## Zr3MoSi4 in Pm
DFT-PBE results
mean distance from the Zr site to its 7 nearest neighbours: 2.756 Å

## ZrWO4 in Pc
DFT-PBE results
mean distance from the Zr site to its 7 nearest neighbours: 2.169 Å

## baddeleyite (ZrO2)
DFT-PBEsol results
mean distance from the Zr site to its 7 nearest neighbours: 2.152 Å

## Zr7NiSi8 in Pm
DFT-r2SCAN results
mean distance from the Zr site to its 7 nearest neighbours: 2.787 Å